We ran r²SCAN with semicore states on an O atom (bonded to 1 In, 1 Ga and 1 Zn at 1.85 to 2.01 Å) in underdense amorphous InGaZnO4 of density 5.24 g/cm³ (defect-free quenched configuration #6) (remark: such values missed their lab check; a learned potential made the glass) and found that its quadrupole coupling C_Q of ¹⁷O is 4.98 MHz.